First-principles data

- rhombohedral ZrSeHBr in R3m, No. 160: r2SCAN+D3(BJ) volume 19 Å³/atom
- MgAsP in I212121, 1 + 1 superlattice: PBEsol compression modulus 42 GPa
- monoclinic Ti-Ag-Au compound Ti2AgAu in P2/m, No. 10, 4/4 SL: LDA (remark: doubtful: the result may owe much to the strain of another method's geometry) largest on-site spin moment 0.697 Bohr magnetons
- CrHfTaC3 in Imm2: PBEsol net magnetization 0.3 Bohr magnetons per atom